[GGA-PBEsol] lithium niobate-type ZnGeO3, +1% uniaxial strain along [11-20]: energy relative to the unstrained cell = 0.899 meV/atom, uniaxial stress, positive in tension = 3.012 GPa
[GGA-PBEsol] LaTi2PdAu (I4mm): elastic constant C33 = 121.5 GPa, elastic constant C44 = 27.12 GPa, Poisson's ratio (Hill average) = 0.397, longitudinal speed of sound in a polycrystal = 4.039 km/s, transverse speed of sound in a polycrystal = 1.667 km/s, elastic Debye temperature = 203.9 K
[r²SCAN+D4] two-layer pseudowollastonite (CaSiO3) (C2/c), +2% biaxial strain in the (001) plane, other dimensions held: mean electronic relative permittivity = 2.681, long-wavelength refractive index (mean over directions) = 1.637 [measured: unstrained CaSiO3 (pseudowollastonite, C2/c): refractive index = 1.611 (at 589 nm)]
[PET-OMat-S (machine-learned potential)] MoCo (P4/mmm), +1% biaxial strain in the (001) plane (remark: without LO-TO splitting): highest zone-center phonon = 221 cm-1